{"formula": "HBr_ads → Br_ads + H_ads on tetragonal-phase WSi2(112), Si-terminated", "xc": "rev-vdW-DF2", "dTS(Br-H), breaking bond [angstrom]": 1.59, "imaginary frequency of the transition state (magnitude, rigid slab) [cm-1]": 49, "net Bader charge of the adsorbate at the transition state [e]": -0.22, "E_ZPE(TS) − E_ZPE(IS) [eV]": -0.04}
{"formula": "reaction HBr* → Br* + H* on N-terminated ε-TaN(10-11)", "xc": "rev-vdW-DF2", "remark": "the saddle is mainly another motion than the bond's breaking", "dTS(Br-H), breaking bond [angstrom]": 1.48, "imaginary frequency of the transition state (magnitude, rigid slab) [cm-1]": 119, "net Bader charge of the adsorbate at the transition state [e]": -0.03, "E_ZPE(TS) − E_ZPE(IS) [eV]": -0.02}